Calculated properties

| Crystal | Space group | Case | Functional | Result |
|---|---|---|---|---|
| Ir4Cu2B3 | Amm2 | - | DFT-r2SCAN | interband ε2 (0.5 eV) 32; interband ε2 (0.75 eV) 27; interband ε2 (1 eV) 15; interband ε2 (1.25 eV) 18; interband ε2 (1.5 eV) 21; interband ε2 (2 eV) 16 |
| Tm5Ir2 | C2/c | - | DFT-r2SCAN | shear modulus 27.2 GPa; Young's modulus 73.2 GPa; Poisson ratio 0.35; density 11.8 g/cm³; hydrostatic bulk modulus 79.1 GPa; universal anisotropy index 0.61 |
| Au2UI8 | P-1 | - | r2SCAN+rVV10 | mean Bader basin volume (Au) 26.1 Å³; mean Bader basin volume (U) 20.4 Å³; mean Bader basin volume (I) 43.9 Å³ |
| Zr2VIr3 | P63/mmc | 193Ir nuclear gamma resonance (NGR) spectrum | DFT-r2SCAN | isomer shift against Ir metal (Ir) 1.37 mm/s |
| Y2MgAu3Zn4 | P-4m2 | - | DFT-r2SCAN | resistivity times mean free path along worst axis 16.3 ×10⁻¹⁶ Ω m² |
| C15H9Br3N2O2 | P1 | - | r2SCAN+rVV10 | electron density of states mass 8.9 m_e; effective density of conduction states at 300 K 6.7e+20 per cm³; distance to the next conduction band 0.10 eV; hole mass 7.1 m_e; hole density of states mass 8.0 m_e; effective density of valence states at 300 K 5.7e+20 per cm³ |
| Sr3NiPtO6 | R-3c | - | r2SCAN+U | elastic constant (C11) 204 GPa; elastic constant (C12) 79.9 GPa; elastic constant (C13) 69.7 GPa; elastic constant (C33) 249 GPa; elastic constant (C44) 58.2 GPa; elastic constant (C14) 8.2 GPa |
| BiSb3 | Pmm2 | - | r2SCAN+rVV10 | interband ε2 (3 eV) 11; interband ε2 (5 eV) 4.0 |